Simulation summary

the gas-phase dissociative ionization e⁻ + LaCp2 → LaCp + Cp⁺ + 2 e⁻
functional: r²SCAN-D4//ωB97X-D3(BJ)
remark: not checked against measurements; a ground state's spin is unsure
thermodynamic threshold energy at 0 K: 12.26 eV

the gas-phase dissociative electron attachment e⁻ + MgMeCl → MgMe⁻ + Cl
functional: ωB97M-V//ωB97X-D3(BJ)
remark: not checked against measurements
thermodynamic threshold energy at 0 K: 4.10 eV

gas-phase ion-pair dissociation e⁻ + IrO2Br → IrOBr⁺ + O⁻ + e⁻
functional: B2GP-PLYP-D3(BJ)//ωB97X-D3(BJ)
remark: not checked against measurements; spin-contaminated
thermodynamic threshold energy at 0 K: 13.76 eV

gas-phase dissociative electron attachment e⁻ + MoCp(NO) → Mo(NO) + Cp⁻
functional: ωB97M-V//ωB97X-D3(BJ)
remark: not checked against measurements; a ground state's spin is unsure; spin-contaminated
thermodynamic threshold energy at 0 K: 1.85 eV